| crystal | symmetry | system | method | remark | result |
|---|---|---|---|---|---|
| GeI3 | R-3 | - | HSE06+D3 | - | calculated band gap 2.9 eV |
| SrCa2Sc4O9 | No. 155 | - | HSE06 | doubtful: it includes the strain energy of another functional's geometry | formation energy -3.4 eV per atom |
| Mg2HfO4 | No. 12 | - | r²SCAN | - | mean distance from the Hf site to its 6 nearest neighbours 2.095 Å |
| Cu2HgGeOTe3 | No. 8 | - | PBEsol | - | formation energy -0.2 eV per atom |
| MgYRh2Ge2 | P-3m1 | - | LDA | - | volume 17 Å³ per atom |
| Co2PtNi | No. 123 | - | HSE06 | doubtful: it includes the strain energy of another functional's geometry | formation energy -0.3 eV per atom |
| Cr7Ga3 | No. 12 | +1.5% [010] uniaxial strain | PBEsol | doubtful | longest distance from Cr to its first shell of neighbours 3.123 Å; mean transverse strain -0.381 % |
| Co3Cu | No. 59 | - | MS-B86bl | - | density of states within about 0.4 eV of the Fermi level 0.731 states/eV per atom; spin polarisation near the Fermi level -59.96 %; largest spin moment on one atom 1.808 μB |
| YCo | Cmcm | -3% uniaxial strain along [100] | r²SCAN | - | volume 20 Å³ per atom |
| Li2MgCl4 | Cmmm | - | LDA | - | hole mass (harmonic mean over directions) 1.125 m_e |
| H4MnO2Cl2 | No. 12 | +3% [001] uniaxial strain, lateral dimensions fixed | LDA+U | not the ground state | calculated band gap 3.7 eV |
| La3CuSnSe7 | No. 173 | +2% equibiaxial strain in (0001) | r²SCAN | - | volume 27 Å³ per atom |